DFT results

crystal & space group & case & functional & result \\
\hline
Cd$_{2}$As$_{2}$O$_{7}$ & C2/m & using the Zn$_{2}$As$_{2}$O$_{7}$ cell parameters & r2SCAN meta-GGA & harmonic average of the effective mass of holes over crystal directions 1.501 m_0 \\
MgZnGaAl3O8 & R3m & -0.8% biaxial strain in the (0001) plane & PET-OMat-S (machine-learned potential) & cell volume per atom 9.9 Å^3/atom \\
palladium niobium selenide Pd$_{3}$Nb$_{2}$Se$_{8}$ & Pbam & biaxially strained by -1.2% in the (010) plane & DFT (PBE) & electron band mass 0.50 m_0 \\
W$_{2}$Si$_{3}$C$_{5}$ & I$\bar{4}$m2 & biaxially strained by -2% in the (001) plane & r2SCAN meta-GGA & cell volume per atom 11.2 Å^3/atom \\